Computed values

At the HSEsol level, a (10-10)-oriented surface of Al2GaNi4Y (R-3m) (4.6 Å film) shows a calculated band gap of 0.0 eV.
At the HSE06 level, a (1 0 0)-oriented surface of Al4GaN5 (I-4) (7.0 Å film) shows a calculated band gap of 1.6 eV.
At the LDA level, a (11-20)-oriented surface of Zn3CdS2Te2 (P3m1) (6.2 Å film) shows a calculated band gap of 1.8 eV.
At the HSE06 level, a (0 1 0)-oriented surface of RuNbP (Pnma) (5.6 Å film) shows a calculated band gap of 0.0 eV.
According to HSE06, ZrCoNiSn (F-43m) has a calculated band gap of 0.0 eV.
At the optB88-vdW level, a two-dimensional structure of ruthenium monosulfide (P4/nmm) (4 layers) shows a calculated band gap of 0.0 eV.
According to HISS, a (0 0 1)-oriented surface of Ti2Hf3N5 (I4/mmm) (11.0 Å film) has a calculated band gap of 0.0 eV.
According to SG4, a two-dimensional structure of SnTeS4 (C2/m) (1 layer) has a calculated band gap of 0.8 eV.